Calculations on interstitial O at the metastable form of the coincidence interface of RuAl(110) with O-terminated α-quartz SiO2(0001) (ground-state solute site, one solute per 1.26 nm² of interface, lattice-matched at 10:6 surface cells with a 0° twist, SiO2 strained by 1.1% and -1%) with r2SCAN meta-GGA (remark: an idealized interface, with no sites tried inside the SiO2; the partner has distorted; the clean interface may be only metastable; may not be fully relaxed; the host has moments that may be an artifact; the interface was relaxed in a higher electronic state) yield a minimum O-Al distance from the solute of 1.74 Å, a minimum O-Ru distance from the solute of 2.19 Å, a Bader charge on the O solute atom of -1.55 e and a Voronoi volume VV of solute O of 14.1 Å³.

Calculations on interstitial O at the metastable form of the coincidence interface of IrAl(110) with O-terminated α-quartz SiO2(0001) (ground-state solute site, one solute per 1.27 nm² of interface, lattice-matched at 10:6 surface cells with a 0° twist, SiO2 strained by 1.4% and -0.6%) with r2SCAN meta-GGA (remark: an idealized interface, with no sites tried inside the SiO2; the partner has distorted; the clean interface may be only metastable; the host has moments that may be an artifact) yield a minimum O-Al distance from the solute of 1.79 Å, a minimum O-Ir distance from the solute of 2.18 Å, a Bader charge on the O solute atom of -1.50 e and a Voronoi volume VV of solute O of 12.0 Å³.